Calculated properties

1. individual Nb atom on the (110) surface of Cu: r²SCAN+rVV10 (remark: this method missed its lab check on metal adatoms; functionals disagree on its spin; one such structure, met by chance) adsorption energy of the atom from vacuum, after it has incorporated into or reconstructed the surface -4.860 eV